According to HSE06, Ba on Ge's site in alpha-GeSe (Pnma) has a closest barium–selenium distance, charge state 0 of 3.11 Å and a Δr(Ba) from the lattice site, q = 0 of 0.57 Å.